compound; space group; theory; first-order pressure coefficient of the electronic gap [meV/GPa]; calculated band-gap deformation potential dE_g/d ln V [eV]; calculated dE_g^dir/d ln V [eV]; bulk modulus (K) [GPa]
tetragonal Ga1 Mo1 O6 Rh1; #102; r2SCAN; 3.4; -0.79; -0.88; 229